Computed values

## amorphous SiO₂ with 4.1 OH/nm², band of the N-C stretch of CH2 bonded to C and N (mixed with the N-C stretch of CH3 bonded to N; the higher in wavenumber of 2 such; one mode per cell) at the reacting site before the step (O)2Hf(NEtMe)2* + H2O → (O)2Hf(NEtMe)(OH)* + HNEtMe (earlier: Hf(NEtMe)4 binds at O-H and loses NEtMe as HNEtMe, then the grafted group loses NEtMe as HNEtMe to another O-H), 1.5 nm² supercell
PBEsol results
remark: one small patch, and a learned potential made the glass
mean length of the stretching bonds: 1.460 Å